fluorinated bixbyite In2O3(111), with 3.4 bridging F per nm², recoil ejection of O from the surface, kick 50° from the outward normal at a random open azimuth to the O atom, which has 3 O-In bonds to the surface and lies 0.63 Å below the highest atom, 1.78 nm² cell at 0 K | DFT-r2SCAN | mean length of its O-In bonds to the surface (before the kick): 2.13 Å | Bader charge of the kicked O (before the kick): -1.21 e | mean Bader charge of the In bonded to it (before the kick): 1.93 e